First-principles data

- Ca2TiSnSi2O10 (P-1): Boltzmann equation in r2SCAN off-diagonal share of the lattice thermal conductivity at 300 K from r2SCAN Boltzmann transport 20.00 %, ratio of the largest to the smallest principal lattice thermal conductivity at 300 K calculated with r2SCAN 1.64, lowest directional κ_L at 300 K (r2SCAN) 2.03 W/m·K, average frequency-normalised phonon broadening at 300 K at the r2SCAN level 4.0 %, direction-averaged lattice contribution to the thermal conductivity at 300 K from Boltzmann transport theory at the r2SCAN level 2.84 W/m·K
- Ca2 Ni3 Si5(010) (Ibam), no spin: DFT-r2SCAN vacuum work function 4.0 eV
- Al1 Pd6 V1 (Fm3̄m): DFT-r2SCAN ρ_calc 10.23 g cm⁻³, signed distance to the hull of all other phases (positive above) 23 meV per atom, atomization energy per atom 4.55 eV per atom, electronic DOS g(E_F) 0.76 per eV per atom
- Mg2 O4 Zr1 (C2/m), temperature: 300: DFT-HSE06 κ_L along c at 300 K (HSE06, phonon BTE) 12.53 W/m·K
- Al1 Cs1 S2 (C2/c): r2SCAN+rVV10 with independent particles and HSE06's gap, at 589 nm Δn at 589 nm (for hν < direct E_g) 0.064, index of refraction at λ = 589 nm (if hν is below the direct bandgap) 1.96
- NaLaW2O8 (I-4): DFT-HSE06 calculated smallest direct gap 5.85 eV, calculated band gap including spin-orbit coupling 5.73 eV, ρ_calc 6.50 g cm⁻³, signed distance to the hull of all other phases (positive above) -19 meV per atom [experiment: NaLaW2O8 (I41/a): optical gap = 4.07 eV (powder, UV absorption spectroscopy)]
- Cd2 Hg1 O3(101̄1) (R3̄m): DFT-r2SCAN surface energy σ 0.7 J/m^2
- Ti3ZnB4 (Pmmm): DFT-r2SCAN spin polarization of the current (negative for minority spin) 0.00 %, minimum plasma frequency over all directions 2.10 eV, largest principal value of the plasma frequency tensor 3.28 eV, resistivity × mean free path (ρλ) 26.5 10⁻¹⁶ Ω m², resistivity times electron mean free path along the axis where the product is smallest 19.4 10⁻¹⁶ Ω m², ρ_0λ along the worst transport axis 44.6 10⁻¹⁶ Ω m²
- Sr-åkermanite (strontium magnesium disilicate) (P4̄2₁m): DFT-r2SCAN hydrostatic piezoelectric charge coefficient 0.0 pC/N, largest shear component of the piezoelectric tensor d_ij 2.6 pC/N, max. thickness-shear k² 0.1 %
- TiMoB2 (Amm2): DFT-r2SCAN proportion of the positive part of the thermal expansion coefficient α at 300 K cancelled by phonons with Grüneisen parameter γ < 0, from the r2SCAN functional 0.00 %, orientationally averaged coefficient of linear thermal expansion α_L at 300 K from fully quasiharmonic r²SCAN calculations 5.2 ×10⁻⁶ K⁻¹, CTE-mismatch stress per kelvin on a Si substrate (r2SCAN CTE) 1.65 MPa/K
- Cu1 Ga1 S1 Te1 (Cc): HSEsol static relative permittivity 10
- As1 Ge2 Hg2 P3 (C2): DFT-HSE06 calculated energy gap 0.5 eV
- zinc-blende ZnS (F-43m): DFT-HSE06 calculated smallest direct gap 3.28 eV, ρ_calc 4.05 g cm⁻³, signed distance to the hull of all other phases (positive above) -604 meV per atom [experiment: band gap = 3.68 eV (zinc blende, direct, bulk), density = 4 g/cm³ (sphalerite, 298 K)]
- Si1 W2(013) (Fddd): r2SCAN+rVV10 surface energy σ 3.0 J/m^2
- As1 Rh1 Sb1 (P2₁/c): DFT-r2SCAN lattice contribution to the thermal conductivity at 300 K, maximized over direction (Boltzmann equation, r2SCAN functional) 21.82 W/m·K, relative increase in r²SCAN κ_lat at T = 300 K on removing phonon-isotope scattering 0.91 %
- thallium bismuth sulfide (R3̄m): HSE06+D3 calculated smallest direct gap 0.74 eV, ρ_calc 7.67 g cm⁻³, signed distance to the hull of all other phases (positive above) -18 meV per atom [experiment: band gap = 0.4 eV]
- Cd2 In1 Na1 S4 (Cm): DFT-HSE06 calculated energy gap 2.2 eV
- Ge1 Hf3 N1 (Cmcm): the Boltzmann equation for a metal (r2SCAN, scaled by Ziman's formula, with PBEsol's spin-orbit correction) Ziman resistivity ρ_e-ph at T = 77 K (r²SCAN plus SOC correction, if any) 5.27 uOhm cm
- Mn1 Zn8 (I4/mmm): DFT-r2SCAN cell volume per atom 14 Å³/atom
- Au2 In5 Mg4 (P2/m): DFT-r2SCAN bandwidth of hyperbolic dispersion 0.00 eV, metric chroma (C*) 2, L* 93, a* 1, CIE b* 1, minimum plasma energy over polarizations 5.85 eV
- 1T-NbSe2 (P-3m1): r2SCAN+rVV10 magnetic moment 0.0 μB per atom
- ordered PdIn₀.₅Al₀.₅ (Fm3̄m): DFT-r2SCAN ρ_calc 9.27 g cm⁻³, signed distance to the hull of all other phases (positive above) 82 meV per atom, atomization energy per atom 4.22 eV per atom, electronic DOS g(E_F) 0.30 per eV per atom
- baddeleyite-type niobium oxynitride(111̄): DFT-r2SCAN ionization energy 6.5 eV
- chalcopyrite ZnGeP2 (I-42d): Boltzmann equation in r2SCAN+rVV10 off-diagonal share of the lattice thermal conductivity at 300 K from r2SCAN Boltzmann transport 0.48 %, r2SCAN Boltzmann-transport lattice thermal conductivity anisotropy (highest/lowest direction) at 300 K 1.04, lattice contribution to the thermal conductivity along the least conducting axis at 300 K, calculated by solving the BTE with the r²SCAN functional 42.35 W/m·K, ⟨Γ/ω⟩ (phonon BTE, r2SCAN, 300 K) 0.66 %, direction-averaged lattice contribution to the thermal conductivity at 300 K from Boltzmann transport theory at the r2SCAN level 43.61 W/m·K [experiment: thermal conductivity = 0.35 W/(cm K) (chalcopyrite, single crystal)]